Calculated properties

Calculations on Ru2Lu5O12 (space group C2/m) with r2SCAN meta-GGA yield a root-mean-square displacement of Lu along one axis at 298 K of 0.062 Å, a root-mean-square displacement of Ru along one axis at 298 K of 0.053 Å and a root-mean-square displacement of O along one axis at 298 K of 0.074 Å.
With r2SCAN + spin-orbit coupling, we obtain for electron carriers in V2Ca3O8 (space group C2/m) a thermopower at 600 K for a doping level of 1e+18 cm⁻³ of -756 μV K⁻¹, a thermopower at 600 K for a doping level of 1e+19 cm⁻³ of -558 μV K⁻¹, a thermopower at 600 K for a doping level of 1e+20 cm⁻³ of -360 μV K⁻¹ and a thermopower at 600 K for a doping level of 1e+21 cm⁻³ of -170 μV K⁻¹.
Calculations on MoGaMnO6 (space group P42nm) with r2SCAN+U and HSE06 yield a maximum longitudinal piezoelectric coefficient e_33* of 0.28 C m⁻², a maximum longitudinal piezoelectric strain coefficient of 0.9 pC/N, a maximum shear piezoelectric coefficient d of 2.2 pC/N, a hydrostatic piezoelectric strain coefficient (magnitude) of 0.5 pC/N, a piezoelectric voltage constant g_33 maximized over crystal orientation of 3.9 mV m/N and a max. thickness-mode k² of 0.1 %.
With r2SCAN meta-GGA, we obtain for AlScCaSiO6 (space group C2) (at 300 kelvin) a frequency below which phonons contribute 50% of κ_L in 100 nm grains of 107 cm⁻¹ and a frequency below which phonons contribute 90% of κ_L in 100 nm grains of 277 cm⁻¹.
With r2SCAN + spin-orbit coupling, we obtain for hole transport in CaSr2As2 (space group Ibam) a thermopower at 900 K for a doping level of 1e+18 cm⁻³ of 675 μV K⁻¹, a thermopower at 900 K for a doping level of 1e+19 cm⁻³ of 478 μV K⁻¹, a thermopower at 900 K for a doping level of 1e+20 cm⁻³ of 287 μV K⁻¹ and a thermopower at 900 K for a doping level of 1e+21 cm⁻³ of 125 μV K⁻¹.
Calculations on VEuNaO4 (space group Cmcm) with r2SCAN meta-GGA (remark: has imaginary modes; may be too low, without LO-TO splitting) yield a largest phonon frequency in the Brillouin zone of 854 cm⁻¹.
Calculations on RhMn3S6 (space group R-3) with r2SCAN meta-GGA yield a root mean square atomic displacement (Mn, ∥ c, 298 K) of 0.096 Å, a u_rms of Mn perpendicular to c at 298 K of 0.093 Å, a root mean square atomic displacement (Rh, ∥ c, 298 K) of 0.079 Å, a u_rms of Rh perpendicular to c at 298 K of 0.087 Å, a root mean square atomic displacement (S, ∥ c, 298 K) of 0.101 Å and a u_rms of S perpendicular to c at 298 K of 0.095 Å.
Calculations on Cd4Te3S (space group Pmn21) with r2SCAN+rVV10 (remark: without LO-TO splitting) yield a highest-frequency Γ mode without LO–TO splitting of 265 cm⁻¹.
Calculations on Zn5Te4Se (space group P3m1) with r2SCAN+rVV10 yield an average frequency weighted by the Zn partial VDOS of 142 cm⁻¹, an average frequency weighted by the Te partial VDOS of 118 cm⁻¹ and an average frequency weighted by the Se partial VDOS of 143 cm⁻¹.
Calculations on ZnMgTe2 (space group I-42d) with r2SCAN+rVV10 yield a relative change in cell parameter a (%) for a relative volume change of 1% of 0.32 and an axial strain ε_c (%) at a volume strain of 1% of 0.35.
With r2SCAN+rVV10, we obtain for AgIn5Se8 (space group P-42m) (at 600 K) a κ_L along a of 1.0 W/m·K, a κ_L along b of 1.0 W/m·K and a lattice thermal conductivity κ_l in the c direction of 0.45 W/m·K.
With r2SCAN + spin-orbit coupling, we obtain for AlCdAgTe3 (space group Cm) (remark: The undoped crystal's own electrons and holes change the coefficient by 10 μV/K or more up to 10¹⁸ per cm³ at 900 K, and the second set's often at heavier doping and lower temperature too. Those values hang on the gap, and on giving electrons and holes the same relaxation time. r2SCAN usually makes a gap too narrow. HSE06 gives these bands a gap of 1.22 eV) an intrinsic thermopower at 600 K of -377 μV K⁻¹ and an intrinsic thermopower at 900 K of -250 μV K⁻¹.
Calculations on Mg2B25 (space group P-4n2) with r2SCAN meta-GGA yield a root-mean-square displacement of Mg along one axis at 298 K of 0.084 Å and a root-mean-square displacement of B along one axis at 298 K of 0.058 Å.
With r2SCAN + spin-orbit coupling, we obtain for electron carriers in ErLiGe (space group P-62m) (remark: The undoped crystal's own electrons and holes change the coefficient by 10 μV/K or more up to 10²⁰ per cm³ at 300 K, up to 10²⁰ at 600 K and up to 10²⁰ at 900 K, and the second set's often at heavier doping and lower temperature too. Those values hang on the overlap, and on giving electrons and holes the same relaxation time. r2SCAN can close a real gap. In the DFT code and without spin-orbit coupling, HSE06 gives these bands no gap) a thermopower at 300 K for a doping level of 1e+18 cm⁻³ of -34 μV K⁻¹, a thermopower at 300 K for a doping level of 1e+19 cm⁻³ of -37 μV K⁻¹, a thermopower at 300 K for a doping level of 1e+20 cm⁻³ of -44 μV K⁻¹ and a thermopower at 300 K for a doping level of 1e+21 cm⁻³ of -15 μV K⁻¹.
With r2SCAN meta-GGA, we obtain for Sc3GaO6 (space group Cmc21) a c_v at 298 K of 0.623 J/g·K.
Calculations on GeNF (space group Cmc21) with r2SCAN and r2SCAN+rVV10 (remark: signs depend on the cell's orientation) yield a linear electrooptic coefficient r13 (ionic term) of 1.25 pm/V, a linear electrooptic coefficient r51 (ionic term) of 1.13 pm/V, a linear electrooptic coefficient r33 (ionic term) of 0.76 pm/V, a linear electrooptic coefficient r23 (ionic term) of 0.99 pm/V and a linear electrooptic coefficient r42 (ionic term) of 0.02 pm/V.